Calculated properties

| Formula | Space group | experimental value | Functional | Remark | Result |
|---|---|---|---|---|---|
| SrIr4In2Ge4 | I-42m, No. 121 | - | r²SCAN | - | computed smallest direct band-gap energy Eg,dir 0.69 eV |
| BaZnOSe | P6_3mc, No. 186 | - | HSE | - | computed smallest direct band-gap energy Eg,dir 3.07 eV; computed Eg^SOC 2.95 eV |
| InGeTe3 | P-31m | - | HSE06+D3 | - | computed smallest direct band-gap energy Eg,dir 1.08 eV; computed Eg^SOC 0.47 eV; crystal density 6.38 g/cm^3; E_hull (compound itself excluded from the hull) -26 meV per atom |
| AgMg2GaS4 | Pmn21 | - | HSE | - | computed smallest direct band-gap energy Eg,dir 3.42 eV; computed Eg^SOC 3.41 eV; crystal density 3.30 g/cm^3; E_hull (compound itself excluded from the hull) 3 meV per atom |
| Y3Mo(PO4)4 | P1, No. 1 | - | HSE | - | computed smallest direct band-gap energy Eg,dir 4.09 eV |
| Dy2B4O9 | P-1, No. 2 | - | HSE | 4f levels left out | computed smallest direct band-gap energy Eg,dir 7.60 eV; computed Eg^SOC 7.50 eV |
| AlGeTe | R-3m, No. 166 | - | HSE | - | computed smallest direct band-gap energy Eg,dir 1.26 eV |
| BiCoS | P2_13, No. 198 | - | HSE | - | computed smallest direct band-gap energy Eg,dir 1.09 eV; computed Eg^SOC 0.75 eV |
| ThTaN3 | Pm-3m | - | HSE | - | computed smallest direct band-gap energy Eg,dir 0.88 eV |
| Rb2TaNiS4 | C2/c, No. 15 | - | HSE | - | computed smallest direct band-gap energy Eg,dir 2.58 eV; computed Eg^SOC 2.55 eV |
| Na2O2 | Immm, No. 71 | Na2O2 (P-62m): density = 2.61 g/cm³ | HSE | - | computed smallest direct band-gap energy Eg,dir 4.20 eV; crystal density 2.47 g/cm^3; E_hull (compound itself excluded from the hull) -71 meV per atom |
| Ca4Ti3O10 | Pbca, No. 61 | - | HSE | - | computed smallest direct band-gap energy Eg,dir 4.02 eV |